- theta-aluminium oxide: r²SCAN+D3(BJ)-ATM formation energy from the elements -3.3 eV per atom [expt.: Al2O3 (phase not stated): formation enthalpy = -1676 kJ/mol, or -3.474 eV/atom (298.15 K)]
- In3P2As (P-3m1): r2SCAN formation energy from the elements -0.1 eV per atom
- Sn3ZnO4 (I4mm): SevenNet-l3i5 (machine-learned potential) (remark: doubtful: it includes the strain energy of another functional's geometry) formation energy from the elements -1.2 eV per atom
- ε-iron monosilicide: PBE formation energy from the elements -0.5 eV per atom [expt.: formation enthalpy = -19.2 kcal/mol (298 K, listed as formation energy)]